{"compound": "amorphous SiO2 with 4.1 OH per nm²", "system": "reaction O-H* + MoO2Cl2 → O-MoO2Cl* + HCl at a full inhibitor layer of CF3COOH (bound by CF3COOH + OH* → C2O2F3* + H2O; 3.4 per nm²), less one molecule per cell,, 1.45 nm² cell, gas at 10 Pa", "method": "transition-state theory on HSE06-D3(BJ)//r2SCAN+rVV10", "remark": "not checked against measurements; one patch of a glass that a learned potential made; the slab has a lower form; with estimated vibrations", "base-10 logarithm of the per-site net rate in s⁻¹ at 250 °C, assuming no competing reactions": -3.9, "base-10 logarithm of the per-site net rate in s⁻¹ at 400 °C, assuming no competing reactions": -3.3, "base-10 logarithm of the per-site net rate in s⁻¹ at 550 °C, assuming no competing reactions": -2.9}